First-principles data

Within DFT-r2SCAN, MgSnN2O8 [C2/m] is found to have a conduction-band effective mass of 0.49 m₀. CsNa2Sb [R-3m] was studied in DFT-PBEsol, where its conduction-band effective mass equals 0.09 m₀. Within TPSS, tin carbide [P63mc] ([11-20] axis strained uniaxially by -0.8%) is found to have a conduction-band effective mass of 0.07 m₀. Within MVS, RbPbP [P63mc] is found to have a conduction-band effective mass of 0.17 m₀. Within MGGAC, Zn4HgSeTe4 [P1] (+2.4% biaxial strain in the (001) plane) is found to have a conduction-band effective mass of 0.14 m₀. lead hafnate [Ima2] (applied [001]–[010] shear of +3%) was studied in DFT-r2SCAN, where its conduction-band effective mass equals 0.42 m₀. Within EV93, Ga2S2Te [I41md] (remark: doubtful) is found to have a conduction-band effective mass of 0.51 m₀. SrSiV2O8 [P-3m1] was studied in DFT-r2SCAN (remark: doubtful: the cell's symmetry or starting geometry may have kept it from a lower structure), where its conduction-band effective mass equals 3.66 m₀.